Fe3Pd12Zn (P4/mmm, #123) by r²SCAN → saturation magnetic polarisation Js 0.69 T, spin polarization at the Fermi level -50 %
MnV3O8 (C2, #5) by r2SCAN+U → shear modulus μ 9.0 GPa, Young's modulus 15.3 GPa, ν -0.15, density 2.03 g/cm^3, bulk modulus −V(∂P/∂V) 3.4 GPa, universal elastic anisotropy (AU) 1.3